Simulation summary

DFT-r2SCAN gives CaLa3H8 in Pm-3m a formation energy from the elements of -0.71 eV per atom.